First-principles data

1. Sc<sub>6</sub>NiRu<sub>2</sub> (Fmmm, no. 69): r2SCAN saturation magnetic polarisation J<sub>s</sub> 0.12 T, spin polarization ratio at the Fermi level 48 %
2. LiCe<sub>3</sub>Pa<sub>3</sub>S<sub>8</sub> (R-3m, no. 166): r2SCAN saturation magnetic polarisation J<sub>s</sub> 0.22 T, spin polarization ratio at the Fermi level -5 %
3. CsCeSn<sub>2</sub>Br<sub>8</sub> (P-1, no. 2): r2SCAN+U saturation magnetic polarisation J<sub>s</sub> 0.024 T
4. PuTiO3Cl (C2/m): r2SCAN+U saturation magnetic polarisation J<sub>s</sub> 0.61 T
5. C8H20F6N4O6PRh2 (P-1): r2SCAN+rVV10 saturation magnetic polarisation J<sub>s</sub> 0.026 T
6. K<sub>3</sub>Ni<sub>2</sub>PaO<sub>6</sub> (C2/m, no. 12): r2SCAN+U saturation magnetic polarisation J<sub>s</sub> 0.28 T
7. LiEu<sub>3</sub>(SO<sub>4</sub>)<sub>4</sub> (Pm, no. 6): r2SCAN saturation magnetic polarisation J<sub>s</sub> 0.26 T, spin polarization ratio at the Fermi level 32 %
8. MnI3 (C2/m): r2SCAN+U+rVV10 saturation magnetic polarisation J<sub>s</sub> 0.34 T, spin polarization ratio at the Fermi level 99 %
9. Fr<sub>2</sub>TaBr<sub>6</sub> (Fm-3m, no. 225): r2SCAN+rVV10 saturation magnetic polarisation J<sub>s</sub> 0.037 T
10. CrNiPt<sub>2</sub> (P4/mmm, no. 123): r2SCAN saturation magnetic polarisation J<sub>s</sub> 0.83 T, spin polarization ratio at the Fermi level 23 %
11. Co2Ni3Pt (R-3m): r2SCAN saturation magnetic polarisation J<sub>s</sub> 1.10 T, spin polarization ratio at the Fermi level -69 %
12. ZnV<sub>2</sub>Te<sub>4</sub> (I4<sub>1</sub>/amd, no. 141): r2SCAN+rVV10 saturation magnetic polarisation J<sub>s</sub> 0.26 T, spin polarization ratio at the Fermi level 61 %
13. C2H10CeCl3O3 (P-1): r2SCAN+rVV10 saturation magnetic polarisation J<sub>s</sub> 0.052 T
14. CrFeNi2 (P4/mmm): r2SCAN saturation magnetic polarisation J<sub>s</sub> 0.027 T, spin polarization ratio at the Fermi level 84 %
15. Ba2CaIr3O12 (C2/m): r2SCAN saturation magnetic polarisation J<sub>s</sub> 0.23 T, spin polarization ratio at the Fermi level 87 %
16. Ca<sub>4</sub>Ni<sub>5</sub>P<sub>5</sub> (Cmcm, no. 63): r2SCAN saturation magnetic polarisation J<sub>s</sub> 0.008 T, spin polarization ratio at the Fermi level -17 %